Computed values

[V(C6H4O2)(H2O)4]⁺ in aqueous solution, octahedral, triplet, ligand bound by 2 phenolic O; ligand, in any protonation state: catecholate; ωB97M-V/SMD//B3LYP-D4 with no outer waters; HOMO level: -7.772 eV; LUMO energy (may be a diffuse state): -0.124 eV; implicit solvation energy: -372.7 kJ mol⁻¹; dipole moment in the center-of-mass frame: 16.99 D
[Ga(C2H3N3)2(OH)(H2O)3]²⁺ in aqueous solution, octahedral, singlet, ligand bound by 2 ring N, protonated at ring N ×2; ligand, in any protonation state: 1,2,4-triazole; ωB97M-V/SMD//B3LYP-D4 with no outer waters; HOMO level: -10.780 eV; LUMO energy (may be a diffuse state): 0.463 eV; implicit solvation energy: -771.2 kJ mol⁻¹; dipole moment in the center-of-mass frame: 3.01 D
[Te(C3H3O4)(OH)3]⁰(aq), seesaw, singlet, ligand bound by 1 carboxyl O, protonated at carboxyl O; ligand, in any protonation state: malonate; ωB97M-V/SMD//B3LYP-D4 with no outer waters; HOMO level: -10.451 eV; LUMO energy (may be a diffuse state): 0.287 eV; implicit solvation energy: -120.0 kJ mol⁻¹; dipole moment: 9.16 D
triply charged cation [Rh(NH2OH)(H2O)5]³⁺ in water, octahedral, singlet, ligand bound by 1 amine N, protonated at O on N; ligand, in any protonation state: hydroxylamine; ωB97M-V/SMD//B3LYP-D4 with no outer waters; HOMO level: -11.964 eV; LUMO energy (may be a diffuse state): -0.755 eV; implicit solvation energy: -1937.6 kJ mol⁻¹; dipole moment in the center-of-mass frame: 3.73 D
aqueous-phase [VF5(H2O)]−, octahedral, doublet; ωB97M-V/SMD//B3LYP-D4 with no outer waters; HOMO level: -10.259 eV; LUMO energy (may be a diffuse state): -0.863 eV; implicit solvation energy: -283.3 kJ mol⁻¹; dipole moment in the center-of-mass frame: 7.54 D
[Ti(H2PO4)(H2O)5]²⁺ in aqueous solution, octahedral, doublet, ligand bound by 1 phosphoryl O, protonated at phosphoryl O ×2; ligand, in any protonation state: phosphate; ωB97M-V/SMD//B3LYP-D4 with no outer waters; HOMO level: -9.498 eV; LUMO energy (may be a diffuse state): 0.135 eV; implicit solvation energy: -1100.8 kJ mol⁻¹; dipole moment in the center-of-mass frame: 28.01 D
aqueous-phase [Mg(C2O4)(OH)(H2O)3]−, octahedral, singlet, ligand bound by 2 carboxyl O; ligand, in any protonation state: oxalate; ωB97M-V/SMD//B3LYP-D4 with no outer waters; HOMO level: -9.507 eV; LUMO energy (may be a diffuse state): 0.621 eV; implicit solvation energy: -445.7 kJ mol⁻¹; dipole moment in the center-of-mass frame: 21.32 D
aqueous [Zr(C3H2O4)2(OH)(H2O)2]⁻, pentagonal bipyramidal, singlet, ligand bound by 4 carboxyl O; ligand, in any protonation state: malonate; ωB97M-V/SMD//B3LYP-D4 with no outer waters; HOMO level: -9.994 eV; LUMO energy (may be a diffuse state): 0.680 eV; implicit solvation energy: -328.5 kJ mol⁻¹; dipole moment in the center-of-mass frame: 10.52 D
[Co(C2H8N2)(OH)(H2O)3]²⁺ in aqueous solution, octahedral, singlet, ligand bound by 2 amine N; ligand, in any protonation state: ethylenediamine; ωB97M-V/SMD//B3LYP-D4 with no outer waters; HOMO level: -10.449 eV; LUMO energy (may be a diffuse state): 0.015 eV; implicit solvation energy: -911.9 kJ mol⁻¹; dipole moment in the center-of-mass frame: 6.38 D
[TeO2(HO2)2(OH)2]²⁻ dianion in the aqueous phase, octahedral, singlet, ligand bound by 2 O, protonated at O ×2; ligand, in any protonation state: peroxide; ωB97M-V/SMD//B3LYP-D4 with no outer waters; HOMO level: -9.168 eV; LUMO energy (may be a diffuse state): 0.239 eV; implicit solvation energy: -868.0 kJ mol⁻¹; dipole moment in the center-of-mass frame: 5.43 D
[Ta(C4H3O6)(OH)4]²⁻ dianion in the aqueous phase, distorted octahedral, singlet, ligand bound by 1 alcohol O and 1 carboxyl O, protonated at alcohol O; ligand, in any protonation state: L-tartrate; ωB97M-V/SMD//B3LYP-D4 with no outer waters; HOMO level: -9.618 eV; LUMO energy (may be a diffuse state): 0.846 eV; implicit solvation energy: -766.2 kJ mol⁻¹; dipole moment in the center-of-mass frame: 13.78 D
[Mo(H3SiO4)(OH)3(H2O)]⁰(aq), trigonal bipyramidal, triplet, ligand bound by 1 O, protonated at O ×3; ligand, in any protonation state: silicate; ωB97M-V/SMD//B3LYP-D4 with no outer waters; HOMO level: -8.299 eV; LUMO energy (may be a diffuse state): 0.515 eV; implicit solvation energy: -165.9 kJ mol⁻¹; dipole moment: 7.07 D
[Pd(C2H3N3)2(H2O)2]²⁺ in aqueous solution, square planar, singlet, ligand bound by 2 ring N, protonated at ring N ×2; ligand, in any protonation state: 1,2,4-triazole; ωB97M-V/SMD//B3LYP-D4 with no outer waters; HOMO level: -10.628 eV; LUMO energy (may be a diffuse state): -0.382 eV; implicit solvation energy: -799.7 kJ mol⁻¹; dipole moment in the center-of-mass frame: 7.45 D
aqueous [Ce(C2HO4)(H2O)8]³⁺, capped square antiprismatic, singlet, ligand bound by 1 carboxyl O, protonated at carboxyl O; ligand, in any protonation state: oxalate; ωB97M-V/SMD//B3LYP-D4 with no outer waters; HOMO level: -10.806 eV; LUMO energy (may be a diffuse state): -3.208 eV; implicit solvation energy: -1890.9 kJ mol⁻¹; dipole moment in the center-of-mass frame: 22.62 D
triply charged cation [Fe(C7H6N2)(H2O)5]³⁺ in water, octahedral, sextet, ligand bound by 1 ring N, protonated at ring N; ligand, in any protonation state: benzimidazole; ωB97M-V/SMD//B3LYP-D4 with no outer waters; HOMO level: -9.277 eV; LUMO energy (may be a diffuse state): -2.613 eV; dipole moment in the center-of-mass frame: 22.07 D
[Cr(C4H3O6)(H2O)3]⁰(aq), octahedral, quartet, ligand bound by 1 alcohol O and 2 carboxyl O, protonated at alcohol O; ligand, in any protonation state: L-tartrate; ωB97M-V/SMD//B3LYP-D4 with no outer waters; HOMO level: -9.313 eV; LUMO energy (may be a diffuse state): 0.547 eV; implicit solvation energy: -276.3 kJ mol⁻¹; dipole moment: 23.29 D
[CrO2(C3H3O4)(OH)]⁰(aq), tetrahedral, singlet, ligand bound by 1 carboxyl O, protonated at carboxyl O; ligand, in any protonation state: malonate; ωB97M-V/SMD//B3LYP-D4 with no outer waters; HOMO level: -11.050 eV; LUMO energy (may be a diffuse state): -1.914 eV; implicit solvation energy: -77.6 kJ mol⁻¹; dipole moment: 7.33 D
aqueous [Ba(C2H5O7P2)(H2O)6]⁻, distorted dodecahedral, singlet, ligand bound by 2 phosphoryl O, protonated at alcohol O and phosphoryl O; ligand, in any protonation state: 1-hydroxyethane-1,1-diphosphonate; ωB97M-V/SMD//B3LYP-D4 with no outer waters; HOMO level: -9.232 eV; LUMO energy (may be a diffuse state): 0.353 eV; implicit solvation energy: -631.9 kJ mol⁻¹; dipole moment in the center-of-mass frame: 36.89 D